First-principles data

DFT-r2SCAN run on monoclinic Rb₄Np₃PuO₁₂ (#12), 237Np Mössbauer parameters finished: mean IS (vs. NpAl₂) = -43 mm/s
DFT-r2SCAN run on orthorhombic BaNp₂F₁₁ (#46), 237Np Mössbauer parameters finished: mean IS (vs. NpAl₂) = -22 mm/s